First-principles data

aluminum- and tantalum-codoped Hf$_{0.5}$Zr$_{0.5}$O$_{2}$, space group Pbcn (No. 60), cation-site fractions 6.25% Al and 6.25% Ta, clamped to the polar phase's (001) plane at 0% biaxial strain, in its own lowest orientation, one quasi-random Hf14Zr14Al2Ta2O64 cell by HSE06 on r2SCAN+rVV10 geometries (remark: not checked against measurements) => calculated band gap (counting any defect levels) 5.58 eV
F-terminated amorphous HfO$_{2}$ (6.7 F nm⁻²), surface F atom (bonded to Hf; accepting an H bond from O; 1.6 Å below the adsorbate-free surface's top heavy atom) beside intact adsorbed iPrOH, coverage 0.84 per nm² by PBEsol ΔSCF on r2SCAN+rVV10 geometries (remark: its lab check passed, but had no case like this; one small patch, and a learned potential made the glass; the surface is metastable, as it has a lower form; a bond of the surface opens) => core-level F 1s binding energy (from the vacuum level of the adsorbate-free surface, calibrated to one measured line) 690.79 eV
ZB indium phosphide, N-S pair (N$_\text{P}$–S$_\text{P}$), charge +1, Cs symmetry, local vibrational mode: the highest of 3, mainly a stretch of In-N by r²SCAN => harmonic wavenumber 458 cm-1, harmonic wavenumber (64-site cell, one k-point) 461 cm-1, harmonic wavenumber (¹⁵N in place of ¹⁴N at the defect's N) 443 cm-1
Ti(CH3CH(CH3)O)4 adsorbed on Si-terminated C54-TiSi2(111) precovered with 2.8 CH3CH(CH3)O per nm², 1.82 nm² cell by RPBE//rev-vdW-DF2 (remark: the same calculation in rev-vdW-DF2 missed its lab check on clean surfaces; the surface itself rearranges; the search may have missed a lower arrangement of the layer) => adsorption energy (negative if bound) 0.97 eV
wurtzite AlN in P63mc, Hf on Al's site next to interstitial H, charge -1, spin 1/2, about C1 symmetry, nucleus: Al with 4 N at 1.88 to 1.90 Å, 3.2 Å from the atom with the most spin by HSE => net spin on the atom (in its Voronoi cell) 0.007 electrons, net s spin on the atom (in its PAW sphere) 0.003 electrons, net p spin on the atom (in its PAW sphere) 0.002 electrons, net d spin on the atom (in its PAW sphere) 0.001 electrons
substitutional gallium (Ga_Al) near the interface in an amorphous Al$_{2}$O$_{3}$-on-InGa$_{3}$Zn$_{2}$O$_{8}$ stack, both layers amorphous, 4.8 Å into the amorphous Al2O3 from interface 2, at a site bonded to 5 O by HISS (remark: one site in one model; shallow levels aren't counted) => stable charge across the gap of amorphous InGa3Zn2O8 0.00 e
bond cleavage in adsorbed CH$_{3}$CCH$_{3}$ yielding CH$_{3}$CCH$_{2}$* + H* on the Mo/Si termination of tetragonal MoSi$_{2}$(110) by r2SCAN+rVV10//rev-vdW-DF2 (remark: the same calculation in rev-vdW-DF2 missed its lab check) => activation barrier from the adsorbed reactant 0.79 eV
(0001) surface of β-Si$_{3}$N$_{4}$ bearing 6.0 NH$_{2}$ and 6.0 NH per square nanometer, band of the bend of NH bonded to two Si (mixed with the torsion of NH2 bonded to Si; the lower in wavenumber of 2 such; one mode per cell) at the reacting site before the step N-H* + N-HfCl3* → (N)2HfCl2* + HCl (earlier: HfCl4 binds at N-H and loses Cl as HCl), 1.5 nm² cell by r2SCAN+rVV10 (remark: not checked against measurements) => infrared intensity (per cell, field normal to the surface) 0.4 km/mol
gas-phase ligand exchange AlH(CH₃)₂ + (CH₃)₂NNH₂ → AlH(CH₃N(CH₃)NH)(CH₃) + CH₄ by r2SCAN-D4//ωB97X-D3(BJ) => reaction enthalpy at 298 K -117.4 kJ/mol
the aqueous cleavage of the Si-N bond of Si(OH)3-NHSi(CH3)3 (a cluster model of SiCN) by HF with H3O⁺, 3 further explicit waters, etchant at 1 mol/L, its parts already together, associative path by PBE0-D3(BJ)/SMD//B3LYP-D4 (remark: this method missed its lab check) => Gibbs energy of the reactant complex relative to the separated reactants (25 °C) -12.9 kJ/mol, Gibbs energy of the first transition state relative to the separated reactants (Si-F forms, 25 °C) 11.4 kJ/mol, Gibbs energy of the intermediate relative to the separated reactants (adduct, 25 °C) -36.6 kJ/mol, Gibbs energy of the second transition state relative to the separated reactants (Si-N breaks, 25 °C) -2.9 kJ/mol, Gibbs energy of the product complex relative to the separated reactants (25 °C) -91.0 kJ/mol
aqueous conversion of [Zr(C2O4)2(OH)(H2O)3]⁻ (dodecahedral, singlet, ligand bound by 4 carboxyl O) to [Zr(C2O4)2(OH)(H2O)2]⁻ (pentagonal bipyramidal, singlet, ligand bound by 4 carboxyl O), balanced by liquid water; ligand, in any protonation state: oxalate by ωB97M-V/SMD//B3LYP-D4 with no outer waters (remark: not checked against measurements) => standard Gibbs energy change at 25 °C -13.2 kJ/mol
hydroxylated α-Al2O3(0001), with 15.3 bridging OH per nm², reaction O-H* + O-Mg(OH)* → (O)2Mg* + H2O (condensation; following O-H* + MgCp2 → O-Mg(C5H5)* + CpH and then O-Mg(C5H5)* + H2O → O-Mg(OH)* + CpH; the grafted Mg is bonded to one O and two OH of the surface), 1.37 nm² cell by HSE06-D3(BJ)//r2SCAN+rVV10 (remark: not checked against measurements) => reaction energy (to the separated products) 1.30 eV, reaction energy (to the adsorbed products, before desorption) 0.28 eV, desorption energy of the gaseous product 1.02 eV
antipolar orthorhombic Pbca Hf$_{0.5}$Zr$_{0.5}$O$_{2}$ with a holmium cation fraction of 6.25% and a compensating oxygen-vacancy concentration of 1.56% of O sites, stress-free, one quasi-random Hf15Zr15Ho2O63 cell by DFT-LDA (remark: not checked against measurements) => shortest edge of the pseudocubic cell 4.984 Å, middle edge of the pseudocubic cell 5.043 Å, longest edge of the pseudocubic cell 5.205 Å
amorphous multicomponent oxide with In, Ga and Zn cations in a mole ratio of 5:1:6, In atom (bonded to 5 O at 2.08 to 2.19 Å) (the higher in coupling of 2 such), defect-free, quenched sample 6 by LAK on r2SCAN geometries (remark: such values missed their lab check, which had only other elements; a learned potential made the glass) => quadrupole coupling C_Q of ¹¹⁵In 174 MHz
reaction Si2H6* → 2 SiH3* on Ru/Si-terminated CsCl-type RuSi(110) precovered with 12.3 F per nm², 0.97 nm² cell by r2SCAN+rVV10//rev-vdW-DF2 (remark: not checked against measurements; the surface itself rearranges; the layer rearranges into a lower form than its reference; an adsorbed state may be short-lived; it may split as it lands; the layer has a lower arrangement that the search missed; may include a further rebuilding of the surface) => reaction energy (each species adsorbed separately) -1.16 eV
bare zinc-blende ZnS(110), C atom (bonded to H, N and C; one of 2 alike) of intact adsorbed pyridine, coverage 0.82 per nm² by HSE06 ΔSCF on r2SCAN+rVV10 geometries (remark: not checked against measurements; less sure, as electrons probably drifted into a level that the hole pulls down) => core-level C 1s binding-energy shift (relative to C bonded to H, N and C in gaseous pyridine) 0.24 eV